Calculated properties

| crystal | space group | case | functional | remark | result |
|---|---|---|---|---|---|
| zinc-blende indium phosphide | F4̄3m, No. 216 | carbon atom occupying a phosphorus lattice site neighboring a carbon atom occupying a phosphorus lattice site, charge +1, spin 1/2, about Cs symmetry, nucleus: In with 3 P at 2.55 to 2.60 Å, with the most spin, mean of 2 alike | PBEsol on HSE06 geometries | this charge is never the stable one | net unpaired spin inside the atomic Voronoi polyhedron 0.148 electrons |
| lone Ta adatom at a square-microfaceted A step on Cu(111) | - | - | transition-state theory on r2SCAN+rVV10 | this method missed its lab check on barriers; the adatom is metastable, as it's lower once it enters or rearranges the surface; functionals disagree on its spin | hopping rate per path along the step edge, at its foot, at 25 °C 1.4e+07 s⁻¹; hopping rate per path along the step edge, at its foot, at 100 °C 1.5e+08 s⁻¹; hopping rate per path along the step edge, at its foot, at 250 °C 2.4e+09 s⁻¹; hopping rate per path along the step edge, at its foot, at 400 °C 1.1e+10 s⁻¹ |
| O substituting for N at the Σ3 (112)[1-10] symmetric tilt grain boundary in rock-salt TiN | - | one solute atom per 0.88 nm² | r2SCAN | not checked against measurements | min E_seg vs. substitutional solute in bulk TiN (E_seg < 0: segregation favored) -0.72 eV |
| carbon | Fd3̄m, No. 227 | scandium at a substitutional site, net charge +1 e | HSE06 (partly with r2SCAN force constants) + T-matrix | not checked against measurements; rough, as its electronic state depends on the k-points | f_res,min from the phonon scattering phase shifts, sharp or broad resonance 4.3 THz |
| adsorbed Al(C₂H₅)Cl on Al-terminated Ni₂Al₃(101̄1) | - | - | rev-vdW-DF2 | - | Bader charge on the adsorbate (net) -0.45 e; work function change upon adsorption at one adsorbate per 1.21 nm² 0.25 eV; highest harmonic wavenumber of the adsorbate 2973 1/cm |
| O vacancy with added N near the interface of monoclinic HfO₂(001) on amorphous SiO₂ | - | in the amorphous SiO₂, 0.6 Å away from interface 1 | HSE06 | one site in one model; its depth differs with its charge; this method missed its lab check | Fermi contact coupling of 14N at the atom carrying the most spin, charge state +2 34.6 MHz |
| Ga₂O₃ in the amorphous phase | - | O atom (bonded to 3 Ga at 1.85 to 1.90 Å), melt-quench model no. 6, without defects | HSE06 on r2SCAN geometries | such values missed their lab check; a learned potential made the glass | ¹⁷O quadrupolar coupling constant C_Q 5.54 MHz |
| polar orthorhombic (Pca21) Hf0.5Zr0.5O2 with N on 3.12% of the anion sites and compensating vacancies on 1.56% of the O sites | - | (001) film at -2% biaxial strain, one quasi-random Hf16Zr16O61N2 cell, uniform polarization reversal with the polar and spacer layers swapping roles | r2SCAN | not checked against measurements | ΔE_sw (switching barrier) 69.8 meV per formula unit; energy of the polarization-reversed state with respect to the starting state, for a fixed dopant arrangement 39.9 meV per formula unit; spontaneous polarization P_s (half the switched charge along c) 56.0 μC/cm² |
| amorphous In-Ga mixed oxide with a molar In-to-Ga ratio of 1:5 | - | O atom (neighbours Ga at 1.83 Å (which has 4 O), Ga at 1.86 Å (4 O), In at 2.27 Å (5 O); 3.31 Å from the defect) at an O vacancy (charge 0; the missing O was bonded to 3 Ga; nearest metals Ga at 1.7 Å, Ga at 2.2 Å, Ga at 2.2 Å, Ga at 3.4 Å and Ga at 3.5 Å) | HSE06 ΔSCF on r2SCAN geometries | not checked against measurements; a learned potential made the glass; includes a lasting rearrangement of the glass | O 1s binding energy relative to the average for oxygen in the defect-free film 0.27 eV |
| hydroxylated m-HfO₂(1̄11) with terminal and bridging OH coverages of 2.3 and 2.3 nm⁻² | - | N atom (in C6H17HfN3; bonded to 2 C and Hf) of the adsorbed product of the step O-Hf(NMe2)3* + O → O-Hf(NMe2)2(NMeCH2)* + OH (earlier: Hf(NMe2)4 binds at O-H and loses NMe2 as HNMe2), adsorbed at a surface density of 0.76 × 10¹⁴ per cm² | PBEsol ΔSCF on r2SCAN+rVV10 geometries | its lab check passed, but had no case like this; the product may have lower forms | N 1s core-level binding energy (CLBE, from the surface's pre-adsorption vacuum level, aligned to one measured peak) 402.86 eV |
| amorphous In-Ga oxide (In:Ga = 3:1) | - | O atom (bonded to 2 In and 1 Ga; 2.80 Å from the defect) at an O vacancy holding one H (charge -1; as H on metal; the missing O was bonded to 2 In and 2 Ga; nearest metals Ga at 1.8 Å, In at 2.3 Å, In at 2.6 Å, Ga at 3.4 Å and Ga at 3.5 Å) | r2SCAN | such values missed their lab check; a learned potential made the glass; the structure isn't a minimum in HSE06; it may ionize in a larger cell; metals trap two of the electrons, and in HSE06 such forms are almost never as stable as charge +1; includes a lasting rearrangement of the glass | ¹⁷O quadrupolar coupling constant C_Q 5.08 MHz; EFG tensor asymmetry 0.03 |
| gas-phase dissociation TiH(iPr)3 → Ti(iPr)3 + H | - | - | ωB97M-V//ωB97X-D3(BJ) | not checked against measurements | bond dissociation energy at 0 K 2.78 eV |
| GeSe₂ glass | - | one HF molecule, energetically preferred site in one glass model, centered 3.08 Å from the nearest atom of the unperturbed network, closest approach H–Se at 2.29 Å, guest at rest | r2SCAN+rVV10 | a learned potential made the glass | total Bader charge of the molecule -0.09 e; molecular bond length d 0.954 Å; max. atomic displ. (host atoms) 0.11 Å; glass strain energy 0.03 eV |
| hydroxylated bixbyite In₂O₃(111) surface with 3.4 bridging OH groups per nm² | - | Si atom (in Cl5Si2; bonded to 3 Cl and Si) of the adsorbed product of the step O-H* + Si2Cl6 → O-Si(SiCl3)Cl2* + HCl (SiCl3 = trichlorosilyl), adsorbed at a surface density of 0.56 × 10¹⁴ per cm² | r2SCAN ΔSCF on r2SCAN+rVV10 geometries | not checked against measurements; the product may have lower forms | Si 2p3/2 binding energy minus that of Si bonded to 3 Cl and Si in gaseous Si₂Cl₆ -2.31 eV; initial-state Si 2p3/2 binding energy shift with respect to Si bound to 3 Cl and another Si in gaseous Si₂Cl₆ -1.29 eV; final-state contribution to the Si 2p3/2 core-level shift relative to Si bonded to 3 Cl and Si in gas-phase Si₂Cl₆ -1.02 eV |
| iron cluster (n = 4) on a bare MgO(100) substrate | - | unreacted with the surface | rev-vdW-DF2 | the same calculation in r2SCAN+rVV10 missed its lab check; a larger cell may hold a lower, longer shape | ΔE(upright or heaped − flat-lying) -0.52 eV |
| HZO | Pc, No. 7 | gallium atom occupying a hafnium lattice site neighboring an yttrium atom occupying a hafnium lattice site, polar orthorhombic phase, Hf and Zr in alternate (001) planes, charge -1, spin 1/2, about C1 symmetry, nucleus: O with 2 Hf at 2.05 to 2.14 Å and 1 Zr at 2.16 Å, 4.98 Å from the atom with the most spin | DD-PBE0 on HSE06 geometries | a lower, rearranged state exists | ¹⁷O isotropic hyperfine coupling constant -3.33 MHz; anisotropic part b of the ¹⁷O hyperfine interaction (A∥ = a_iso + 2b) -3.70 MHz; electric quadrupole interaction constant eQV_zz/h of O-17 1.22 MHz; net unpaired spin inside the atomic Voronoi polyhedron 0.021 electrons |